barium hafnium nitride BaHfN2 (R3m), +2.4% biaxial strain in (0001), no Poisson relaxation by PBEsol → static dielectric constant 12.7
SiC (P3m1), +1.12% shear strain between [0001] and [1-100] by PBEsol → static dielectric constant 10.5; vs observed: unstrained SiC (hexagonal, P63mc): static permittivity = 9.66